DFT results

With vdW-DF, we obtain for KSnH (P21/m) an effective mass of electrons of 0.12 m0.
With GGA-PBEsol, we obtain for BaPbSnO4 (Cmc21) an effective mass of electrons of 0.49 m0.
With HSEsol, we obtain for LiCdInSe3 (Cm) (+1% biaxial strain in the (010) plane) an effective mass of electrons of 0.17 m0.
With r²SCAN, we obtain for karrooite (magnesium dititanate) (Cmcm) (+1.8% shear strain between [010] and [100]) (remark: doubtful) an effective mass of electrons of 1.89 m0.